Si vacancy with added 2 H near the interface of pseudomorphic Si0.5Ge0.5 on Si(001), 3.4 Å into the Si from interface 1 by r²SCAN (remark: one site in one model; not checked against measurements) => binding energy (positive if bound) relative to 2 separate atoms of interstitial H 6.8 Å into the Si (Fermi level at the VBM of Si0.5Ge0.5) 4.60 eV, binding energy (positive if bound) relative to 2 separate atoms of interstitial H 6.8 Å into the Si (Fermi level at mid-gap of Si0.5Ge0.5) 4.25 eV, binding energy (positive if bound) relative to 2 separate atoms of interstitial H 6.8 Å into the Si (Fermi level at the CBM of Si0.5Ge0.5) 3.63 eV